Computed values

Crystal & Space group & Method & Effective mass of electrons [m₀] \\
\hline
Cs₆K₃GaSb₄ & P6₃/mmc & r2SCAN+rVV10 & 0.61 \\